Computed values

At the r²SCAN level, the (100) AlInSe<sub>2</sub> surface (I4/mcm) (4.1 Å thick) shows an electron affinity of 5.4 eV.
According to HSE06, the (010) surface of SrN6 (Fddd) (5.7 Å film) has an electron affinity of 1.3 eV.
At the r²SCAN level, the (100) Sc<sub>2</sub>YN<sub>3</sub> surface (P2<sub>1</sub>/m) (11.3 Å thick) shows an electron affinity of 2.6 eV.
According to HSE06, a 2D sheet of Zn<sub>2</sub>CdSe<sub>3</sub> has an electron affinity of 3.4 eV.